First-principles data

- (0001) face of β-Si₃N₄ bearing 6.0 NH₂ and 6.0 NH per 100 Å², reaction N-SiMe(NMe2)2* + NH3 → N-SiMe(NH2)(NMe2)* + HNMe2 (co-reactant's ligand exchange; following N-H* + SiMe(NMe2)3 → N-SiMe(NMe2)2* + HNMe2; the grafted Si is bonded to one NH of the surface), 1.50 nm² cell: HSE06-D3(BJ)//r2SCAN+rVV10 energy of the slab's lowest unoccupied state relative to the vacuum level after reaction and removal of any gas-phase product -0.83 eV
- α-cristobalite SiO2(101) with 4.9 single silanols per nm², reaction O-SnBr3* + NH3 → O-SnBr2(NH2)* + HBr (co-reactant's ligand exchange; following O-H* + SnBr4 → O-SnBr3* + HBr; the grafted Sn is bonded to one O of the surface), 1.63 nm² cell: HSE06-D3(BJ)//r2SCAN+rVV10 energy of the slab's lowest unoccupied state relative to the vacuum level after reaction and removal of any gas-phase product -3.08 eV